First-principles data

When Sr₂CuNiN₂ (space group Pmmm) is calculated with r2SCAN, the mean interband ε2 from 800 to 2500 nm is 3.4.
We ran r2SCAN on TiNbRu₂ (space group P4/mmm) and found that its mean interband ε2 from 800 to 2500 nm is 42.
When Ta₄Ru₅Al (space group P4/mmm) is calculated with r2SCAN, the mean interband ε2 from 800 to 2500 nm is 37.
We ran r2SCAN on TiV₃Ga₂C₂ (space group P3m1) and found that its mean interband ε2 from 800 to 2500 nm is 29.
We ran r2SCAN on Pt₂RhGa (space group P4/mmm) and found that its mean interband ε2 from 800 to 2500 nm is 30.
When La₂Pd₄CuAs₃ (space group P-4m2) is calculated with r2SCAN, the mean interband ε2 from 800 to 2500 nm is 27.
When Ca₂PtZn₃Ge₄ (space group P-4m2) is calculated with r2SCAN, the mean interband ε2 from 800 to 2500 nm is 30.
We ran r2SCAN on Y₂PdGe₃ (space group Pmm2) and found that its mean interband ε2 from 800 to 2500 nm is 28.
When PrNiGe₃ (space group Cmmm) is calculated with r2SCAN, the mean interband ε2 from 800 to 2500 nm is 27.
When BaAu4Al8Ge (space group P4mm) is calculated with r2SCAN, the mean interband ε2 from 800 to 2500 nm is 38.
We ran r2SCAN on Pd₉CuSb₂ (space group P4/mmm) and found that its mean interband ε2 from 800 to 2500 nm is 58.
We ran r2SCAN on YRh₄CuGa₂ (space group P4/mmm) and found that its mean interband ε2 from 800 to 2500 nm is 25.